DFT results

## CsH5I2O6F4 (space group P21/c)
r2SCAN meta-GGA results
r2SCAN gap without the coupling: 4.53 eV

## BiO3Pt (space group P21/m)
r2SCAN meta-GGA results
r2SCAN gap without the coupling: 1.10 eV

## InTe2Y (space group P2/m)
r2SCAN meta-GGA results
r2SCAN gap without the coupling: 0.83 eV

## AuBr (space group P42/ncm)
r2SCAN meta-GGA results
r2SCAN gap without the coupling: 1.83 eV

## Li2N8OSi4Sr4 (space group P4/mnc)
r2SCAN meta-GGA results
r2SCAN gap without the coupling: 2.87 eV

## Be4B6O12Se (space group I-43m)
r2SCAN meta-GGA results
r2SCAN gap without the coupling: 7.72 eV

## Ag3GaS3 (space group P21/c)
r2SCAN meta-GGA results
r2SCAN gap without the coupling: 0.69 eV

## CaCdCl6Tl2 (space group P4mm)
r2SCAN meta-GGA results
r2SCAN gap without the coupling: 4.57 eV